DFT results

## Cr2Pa2O11 in R-3m, No. 166
DFT (r2SCAN) results
density: 4.23 g/cm³
energy above competing phases: -1 meV/atom
cohesive energy: 6.06 eV/atom